amorphous form of InGaZnO4, Ga atom (bonded to 4 O; 3.72 Å from the defect) at interstitial H (charge -1; as H on metal; nearest metals Zn at 1.6 Å, Zn at 1.8 Å, In at 2.7 Å, In at 2.7 Å and Zn at 3.2 Å) by HSE06 on r2SCAN geometries (remark: such values missed their lab check; a learned potential made the glass; usually not the lowest form at this charge; includes a lasting rearrangement of the glass) → ⁷¹Ga NMR quadrupolar coupling parameter C_Q -17.5 MHz